crystal & space group & functional & color coordinate L* & a* value & CIELAB b* & C* value in CIELAB color space \\
\hline
Pt4 Sn12 Sr1 & Im$\bar{3}$, #204 & r2SCAN & 79 & -3 & -3 & 5 \\
Ag1 Zn16 Zr2 & R3m, #160 & r2SCAN & 77 & 2 & -2 & 3 \\